Calculated properties

DD-PBE0 on HSE06 geometries run on wurtzite GaN (P63mc), Ge on Ga's site next to a vacancy of Ga, charge -1, spin 1/2, about Cs symmetry finished: net unpaired spin on all gallium atoms combined = -0.01 electrons, net unpaired spin on all germanium atoms combined = 0.00 electrons, net unpaired spin on all nitrogen atoms combined = 1.01 electrons